{"compound": "α-cristobalite SiO2(101) slab with single (Q3) silanols at a coverage of 4.9 nm⁻²", "system": "O atom (bonded to Mo) of intact adsorbed MoOCl4, adsorption density 0.61 nm⁻²", "method": "r²SCAN+rVV10", "bond distance R(O–Mo) [angstrom]": 1.65, "height relative to the topmost heavy atom of the surface before adsorption [angstrom]": 3.6}
{"compound": "hydroxylated β-Ga2O3(010) surface with 5.8 terminal and 5.8 bridging OH groups per nm²", "system": "O atom (in ClMoO2; bonded to Mo, and to Ga of the surface; accepting an H bond from O) of the adsorbed product of the step O-H* + MoO2Cl2 → O-MoO2Cl* + HCl, adsorption density 0.73 nm⁻²", "method": "r²SCAN+rVV10", "remark": "the product may have lower forms", "bond distance R(O–Mo) [angstrom]": 1.74, "adsorbate–surface O–Ga bond length [angstrom]": 2.22, "H···A contact length of the accepted hydrogen bond (D = O) [angstrom]": 2.11, "height relative to the topmost heavy atom of the surface before adsorption [angstrom]": -0.3}
{"compound": "amorphous Al2O3 with a surface OH density of 7.2 nm⁻²", "system": "O atom (bonded to Mo) of intact adsorbed MoOCl4, adsorption density 0.90 nm⁻²", "method": "r²SCAN+rVV10", "remark": "one small patch, and a learned potential made the glass; the surface is metastable, as it has a lower form", "bond distance R(O–Mo) [angstrom]": 1.66, "height relative to the topmost heavy atom of the surface before adsorption [angstrom]": 2.6}
{"compound": "Ge(100)-p(2×2) (clean, buckled dimers)", "system": "O atom (bonded to Mo, and to Ge of the surface) of intact adsorbed MoO2Cl2, adsorption density 0.78 nm⁻²", "method": "r²SCAN+rVV10", "bond distance R(O–Mo) [angstrom]": 1.78, "adsorbate–surface O–Ge bond length [angstrom]": 1.99, "height relative to the topmost heavy atom of the surface before adsorption [angstrom]": 1.1}
{"compound": "bare (110) face of GaAs", "system": "O atom (bonded to Mo, and to Ga of the surface; one of 2 alike) of intact adsorbed MoO2Cl2, adsorption density 0.74 nm⁻²", "method": "r²SCAN+rVV10", "bond distance R(O–Mo) [angstrom]": 1.73, "adsorbate–surface O–Ga bond length [angstrom]": 2.14, "height relative to the topmost heavy atom of the surface before adsorption [angstrom]": 0.9}
{"compound": "Si(100)-(2×1) with every dimer capped by one OH and one H, the OH groups aligned on one side of the row", "system": "O atom (in ClMoO2; bonded to Mo; one of 2 alike) of the adsorbed product of the step O-H* + MoO2Cl2 → O-MoO2Cl* + HCl, adsorption density 0.85 nm⁻²", "method": "r²SCAN+rVV10", "remark": "the product may have lower forms", "bond distance R(O–Mo) [angstrom]": 1.68, "height relative to the topmost heavy atom of the surface before adsorption [angstrom]": 1.6}